Calculated properties

- hydroxylated alpha-Al2O3 (0001) carrying 15.3 × 10¹⁴ bridging OH/cm², band of the O-H stretch of hydrogen-bonded OH bonded to two Al (one mode per cell) at the reacting site after the step O-H* + Ru(EtCp)2 → O-Ru(EtCp)* + EtCpH, computational cell 1.4 nm² in area: GGA-PBEsol (remark: not checked against measurements; the product may have lower forms) infrared intensity (per cell, field normal to the surface) 0.4 km/mol
- interstitial F near the interface of amorphous Al2O3 on amorphous InGaZn4O7, 7.0 Å into the amorphous InGaZn4O7 from interface 1, bonded to 1 In + 1 Zn at charge +1, bonded to 1 In + 1 Zn at charge -1: HSE (remark: one site in one model; a metastable level; the glass itself may hold the carrier; involves a charge at which the stack's own anions bond to each other; this method missed its lab check) transition level above valence band of amorphous InGaZn4O7 (+1/0) 1.67 eV, transition level below conduction band of amorphous InGaZn4O7 (+1/0) 0.81 eV, transition level above valence band of amorphous Al2O3 (+1/0) 1.32 eV, transition level below conduction band of amorphous Al2O3 (+1/0) 4.12 eV
- zircon-type hafnium(IV) silicate, defect pair of Si-site P and a Si-on-Hf antisite defect, lowest formation energy configuration for each q: HSE (remark: not checked against measurements) lowest principal value of the elastic dipole (positive if it expands the crystal) (charge +1, Fermi level at the valence band top) -24.0 eV, middle principal value of the elastic dipole (positive if it expands the crystal) (charge +1, Fermi level at the valence band top) -17.1 eV, highest principal value of the elastic dipole (positive if it expands the crystal) (charge +1, Fermi level at the valence band top) -2.4 eV
- monoclinic hafnium(IV) oxide, defect pair of Hf-site Sc and an O vacancy, O site surrounded by 4 Hf atoms averaging 2.20 Å away, m_tot(q = -1) = 0 μB, m_tot(q = -2) = 1 μB: r²SCAN (remark: the pair isn't bound at some charges; one charge would lose its carrier to a band; from an extrapolated curve; such barriers missed their lab check, and real ones can be far lower) Marcus capture barrier (electron capture at charge -1) 0.22 eV
- Bi-doped Si3Ge (P-4m2, 0.521% of Si sites substituted, 1.9×10²⁰ cm⁻³), ordered alloy, periodic neutral dopants, 2Si+2Ge neighbor site, undoped r2SCAN lattice parameters, site sym. mm2, w/o SOC: LAK on r2SCAN geometries (remark: not checked against measurements; another form is close in energy, and other methods may prefer it; the sampled k-points may miss some valleys) Fermi level above the conduction band edge (undoped host with as many electrons in jellium) 0.200 eV
- pristine Mo(110), ordered monolayer of the thiol C6HF5S (R-SH → RS* + ½ H2, R = pentafluorophenyl), 3.58 molecules/nm², 2 per cell: optB88-vdW on rev-vdW-DF2 geometries (remark: this kind of calculation missed its lab check; such changes were mostly too negative; noisy by about 0.05 eV) change in work function on coating 0.27 eV
- InGaZnO4 in the amorphous state, O atom (of a hydroxyl; neighbours In at 2.05 Å (which has 6 O), In at 2.12 Å (6 O); H at 0.978 Å; 0.98 Å from the defect) at interstitial H (charge +1; as a hydroxyl; nearest metals Ga at 2.3 Å, In at 2.5 Å, Zn at 2.5 Å, In at 2.8 Å and In at 3.4 Å): LAK with a full core hole on r2SCAN geometries (remark: such values missed their lab check; a learned potential made the glass; includes a lasting rearrangement of the glass) shift of the onset of the O K-edge absorption (relative to the same atom without the defect) 1.54 eV, shift of the centroid of the O K-edge absorption (relative to the same atom without the defect) 1.02 eV
- rutile tin(IV) oxide, O-site S, μ_tot(q = +2) = 0 μB, μ_tot(q = +1) = 1 μB, q = +2 in a metastable atomic configuration: DD-r2SCAN (remark: one charge is never the lowest (negative U); a lower electronic state was found; one vibration describes it poorly; such barriers missed their lab check, and real ones can be far lower) classical capture barrier from the configuration-coordinate curves (hole capture at charge +1) 0.44 eV